- Al2GeS in I-42d: Boltzmann equation in r²SCAN ratio of coherence conductivity κ_c to total lattice thermal conductivity κ_L at 300 K (BTE with the r2SCAN functional) 1.48 %, lattice thermal conductivity anisotropy ratio κ_max/κ_min at 300 K (BTE, r2SCAN) 1.06, smallest principal value of the lattice thermal conductivity tensor at 300 K from the Boltzmann transport equation with r²SCAN 16.38 W/(m·K), mean phonon Γ/ω at 300 K (r2SCAN BTE) 0.72 %, average κ_L (r2SCAN, 300 K) 16.7 W/(m·K)
- monoclinic Zr8C4O3 in C2/m: DFT (r2SCAN) phonon-limited resistivity at 300 K along the most conductive direction (r2SCAN) 39.29 μΩ-cm
- triclinic Li5Cu2Ni3O10 in P-1: DFT (r2SCAN) ρ 4.91 g cm⁻³, energy above the lowest-energy combination of other phases 40 meV/atom, atomisation energy per atom 4.33 eV atom⁻¹
- tetragonal LaRhAuGe2 in P4/nmm, spin polarisation off: DFT (r2SCAN) ΔH_f -0.8 eV atom⁻¹
- orthorhombic Pt6Cu5Sn in Immm: r²SCAN+rVV10 cell volume per atom 14 Å^3/atom
- hexagonal TaS2 in P63/mmc: DFT (r2SCAN) (remark: the magnetic order is undecided) maximum local magnetic moment 0.33 Bohr magnetons, saturation magnetisation μ_0M_s 0.14 T, absolute DOS spin polarization at E_F 55 %, E(lowest non-FM order) − E(FM) 1 meV per magnetic atom
- tetragonal Na2ZnSiTe4 in I-42m: hybrid DFT (HSE06) calculated band-gap energy 1.1 eV
- Rb2SiAs2 in Ibam: DFT (r2SCAN) lattice thermal conductivity along the a axis at 300 K from the Boltzmann transport equation with r2SCAN 0.82 W/(m·K), lattice contribution to the thermal conductivity along b at 300 K (Boltzmann transport, r2SCAN meta-GGA) 0.67 W/(m·K), κ_L along c at 300 K (r2SCAN-BTE) 2.47 W/(m·K), thermal-conductivity-weighted median phonon mean free path at 300 K from r2SCAN BTE calculations 16.6 nm, Tr(κ_L)/3 of the isotopically pure material at 300 K (BTE, r2SCAN functional) 1.33 W/(m·K), relative weight of four-phonon processes in the scattering of heat-conducting phonons at 300 K (r2SCAN Boltzmann transport) 9.8 %
- tetragonal Zn4TeSe3 in I-42m: DFT (r2SCAN) ΔH_f -0.8 eV atom⁻¹
- orthorhombic Mn3Sn2 in Pnma: DFT (r2SCAN) elastic shear modulus 54 GPa, modulus of elasticity 127 GPa
- tetragonal MgCdTe2 in I-42d, temperature: 600, bands: hse06, carriers: electrons, doping: 19: AMSET without the carriers' screening of phonons (r²SCAN's bands fitted to HSE06's, with spin-orbit coupling) electron mobility at 600 K (AMSET) 103 cm²/(V s), second-best-axis μ_n at 600 K computed with AMSET 102 cm²/(V s), fraction of electron scattering due to polar phonons in the pure crystal at 600 K 96 %, Fröhlich scattering rate for electrons in the pristine material at 600 K 95.1 per ps, electron mobility at n = 10¹⁹ cm⁻³ and 600 K (AMSET) 80 cm²/(V s), n-type electrical conductivity from AMSET at a carrier density of 10¹⁹ cm⁻³ and T = 600 K 127 S/cm
- monoclinic La5S7 in C2/m: r²SCAN, for the best-conducting or the mean polarisation photon energy at which the interband ε_2 reaches 1 for the best-conducting or the mean polarization 2.10 eV, lowest plasmon energy for the electric field along the most conductive direction or averaged over directions 1.05 eV
- Sr2BiScO6 in P21/c: DFT (r2SCAN) ρ 6.31 g cm⁻³, energy above the lowest-energy combination of other phases -57 meV/atom, atomisation energy per atom 5.37 eV atom⁻¹
- orthorhombic Y3GaO6 in Cmc21: Boltzmann equation in r²SCAN ratio of coherence conductivity κ_c to total lattice thermal conductivity κ_L at 300 K (BTE with the r2SCAN functional) 7.71 %, lattice thermal conductivity anisotropy ratio κ_max/κ_min at 300 K (BTE, r2SCAN) 1.66, lattice thermal conductivity along the least conductive direction at 300 K (r2SCAN) 4.38 W/(m·K), mean phonon Γ/ω at 300 K (r2SCAN BTE) 1.80 %, direction-averaged lattice contribution to the thermal conductivity at 300 K from Boltzmann transport theory at the r2SCAN level 5.75 W/(m·K)
- Heusler Fe2TiSn: DFT (r2SCAN) ΔH_f -0.1 eV atom⁻¹
- tetragonal Ba4Zr3TiO12 in P4/mmm, (101) facet: DFT (r2SCAN) surface energy 1.2 J/m²
- monoclinic Li5Ni5Sn2O12 in C2: r²SCAN+U, with HSE06's ε∞ highest piezoelectric coupling k² for thickness-longitudinal vibration 0.4 %, maximum longitudinal piezoelectric voltage coefficient 13.2 mV m/N, maximum piezoelectric energy-harvesting FOM (e31,f)²/(ε_0ε_r) 0.8 GPa, highest piezoelectric coupling k² for thickness-shear vibration 0.4 %
- tetragonal LiAgAl2Se4 in I-4, temperature: 300: hybrid DFT (HSE06) κ_ph at 300 K along the most thermally conductive direction, from the BTE at the HSE06 level 2.83 W/(m·K), κ_L,avg (300 K, isotopically pure, BTE, HSE06) 2.78 W/(m·K), relative weight of the four-phonon channel in the scattering of phonons that carry heat, from HSE06-based Boltzmann transport at 300 K 19.9 %, HSE06 BTE mean free path Λ_50 at 50% thermal conductivity accumulation at 300 K 105.7 nm, κ_ph(300 K) along a from HSE06 Boltzmann transport calculations 2.83 W/(m·K), lattice thermal conductivity along the b axis at 300 K from the Boltzmann transport equation with HSE06 2.83 W/(m·K)
- orthorhombic Ti3Zn2Ga in Cmmm, (010) facet: DFT-PBEsol surface energy 1.9 J/m²
- Sr2Ni in Pnma: r²SCAN+rVV10 (remark: the magnetic order is undecided) maximum local magnetic moment 0.37 Bohr magnetons, saturation magnetisation μ_0M_s 0.00 T, absolute DOS spin polarization at E_F 0.00 %, E(lowest non-FM order) − E(FM) -4 meV per magnetic atom
- Sm3NiSi2 in Pnma, (101) surface: DFT (r2SCAN) surface energy 1.0 J/m²
- orthorhombic Ti4GaC2 in Cmcm: phonons alone in r²SCAN, at 300 K r2SCAN electron mean free path at 300 K 5.1 nm
- Ba3Al3N5 in P-1: DFT (r2SCAN) ΔH_f -1.2 eV atom⁻¹
- rhombohedral Zr3TiN4 in R-3m: DFT (r2SCAN) minimum ħω_p over polarizations 6.99 eV, ratio of the second-largest to the largest principal plasma energy 0.97, fraction of incident solar radiation absorbed by a flat surface 15 %, T_vis (daylight, 10 nm thick film) 66 %, −ε_1/ε_2 at 633 nm 5.95, R(633 nm) 92 %